DFT results

a-SiO₂ (4.1 OH/nm²), reaction triazole → C2H2N3* + H* (by N-H scission, opening one of the surface's Si-O bonds; triazole = 1,2,4-triazole), 1.45 nm² cell; optB88-vdW//r2SCAN+rVV10 (remark: r2SCAN+rVV10 missed its lab check on barriers; one patch of a glass that a learned potential made; the slab has a lower form); activation barrier relative to the adsorbed state 1.53 eV; apparent barrier (transition state vs. separated reactants) 0.20 eV
Si(100)-(2×1), with one H on each dimer atom, reaction Si-H* + TiBr4 → Si-Br* + TiHBr3, 1.18 nm² cell; HSE06-D3(BJ)//r2SCAN+rVV10 (remark: r2SCAN+rVV10 missed its lab check on barriers); activation barrier relative to the adsorbed state 0.94 eV; apparent barrier (transition state vs. separated reactants) 0.29 eV
Si(110) surface with all other surface sites capped by H, reaction Cl* + H* → HCl(g) (recombinative desorption) at two bonded surface atoms (Ge-Cl and Ge-H), 1.25 nm² cell; RPBE//r2SCAN+rVV10 (remark: r2SCAN+rVV10 missed its lab check on barriers); reaction barrier 1.76 eV; reverse barrier from the adsorbed products 0.21 eV; overall barrier height, largest energy difference between any state and a later, higher one, counting desorption 1.76 eV
(0001) surface of β-Si₃N₄ terminated by OH (6.0 nm⁻²) and NH (6.0 nm⁻²), etch step (*N)2(*NH)SiF + HF(g) → (*N)2SiF2···*NH2 (HF adding across the Si-N back bond (to *NH)), 1.50 nm² cell; HSE06-D3(BJ)//r2SCAN+rVV10 (remark: r2SCAN+rVV10 missed its lab check on barriers; the surface is metastable, as it has a lower form); Ea (from the adsorbed state) 1.24 eV; E(TS) − E(separated reactants) 0.85 eV; backward barrier 0.44 eV